Calculations on FeS (P63/mmc) with PBEsol yield a density of states within about 0.2 eV of the Fermi level of 1.044 states/eV per atom and a mean Fermi velocity of 2.563 10⁵ m/s.

Calculations on CsCl-type RuSi (#221) with PBEsol yield a density of states within about 0.2 eV of the Fermi level of 0.116 states/eV per atom, a shear modulus (Hill average) of 120.5 GPa, a Young's modulus (Hill average) of 316.1 GPa, an elastic constant C11 of 540.1 GPa, an elastic constant C12 of 148.3 GPa and an elastic constant C44 of 86.17 GPa.